Calculated properties

crystal & space group & case & theory & remark & result \\
\hline
tetragonal HfSi$_5$N$_8$ & I$\bar{4}$, tetragonal & +1.6% uniaxial strain parallel to [001] & PET-MAD-S 1.6 (machine-learned potential) & - & E$_{strain}$ 1.371 meV/atom; uniaxial stress (tension positive) 2.716 GPa \\
KNbO3 & P4mm & +2% uniaxial strain along [100], other dimensions held & DFT-PBEsol & - & E$_{strain}$ 5.242 meV/atom; uniaxial stress (tension positive) 7.061 GPa \\
monoclinic TiSi$_2$O$_6$ & C2, monoclinic & under biaxial strain of -1.5% in the (001) plane & PET-MAD-S 1.6 (machine-learned potential) & - & E$_{strain}$ 1.119 meV/atom; average of the two in-plane principal stresses (tension taken as positive) -0.859 GPa \\
MgZn3O4 & I-42m & +1.5% biaxial strain in the (001) plane & DFT-PBE & - & E$_{strain}$ 1.616 meV/atom; average of the two in-plane principal stresses (tension taken as positive) 1.425 GPa \\
SnZrS$_2$Se$_2$ & - & isolated sheet, -1% uniaxial strain along the shortest lattice vector & PET-OMat-S (machine-learned potential) & - & E$_{strain}$ 0.762 meV/atom; uniaxial stress (tension positive) -0.601 N/m \\
cubic InN & - & biaxially strained by -4.5% in the (001) plane, cell otherwise fixed & DFT-PBE & - & E$_{strain}$ 60.07 meV/atom; average of the two in-plane principal stresses (tension taken as positive) -14.43 GPa \\
Ti2MoIrSi4 & Pm & -1.5% biaxial strain in the (001) plane & PET-MAD-S 1.6 (machine-learned potential) & - & E$_{strain}$ 4.416 meV/atom; average of the two in-plane principal stresses (tension taken as positive) -3.401 GPa \\
orthorhombic WHfO$_5$ & Pmn2$_1$, orthorhombic & under biaxial strain of +1% in the (010) plane & PET-OMat-S (machine-learned potential) & doubtful & E$_{strain}$ 2.983 meV/atom; average of the two in-plane principal stresses (tension taken as positive) 3.426 GPa \\